Formula, Space group, System, Theory, Remark, Result
Au₅Ta, P-62m, "(10-10) slab, 17.1-Å-thick slab", r2SCAN+SOC, doubtful: it includes the strain energy of another functional's geometry, surface energy per unit area 1.40 J m⁻²
scheelite ZrGeO₄, -, -, DD-r2SCANH, -, theoretical band gap 6.75 eV
CdPd₂Ba, Pmmn, -, v2-sregTM, -, electronic DOS in a window of about ±0.4 eV centered on the Fermi energy 0.410 states/eV per atom
TlRbI₂, R-3m, "(10-10) slab, 8.7-Å-thick slab", optB88-vdW, doubtful: it includes the strain energy of another functional's geometry, surface energy per unit area 0.30 J m⁻²